First-principles data

We ran DFT (r2SCAN) on CuAgAsO4 (space group I-4, No. 82) and found that its C11 is 188 GPa, its C12 is 86.6 GPa, its C13 is 49.6 GPa, its C33 is 48.2 GPa, its C44 is 21.9 GPa and its C66 is 31.3 GPa.
When TaBrCl4 (space group P-1, No. 2) is calculated with r2SCAN + SOC, the valence-band spin splitting is 0.00 meV, the spin-splitting coefficient αVB is 0.00 eV Å, the conduction-band spin splitting Δc is 0.00 meV and the k-linear conduction-band spin-splitting coefficient is 0.00 eV Å.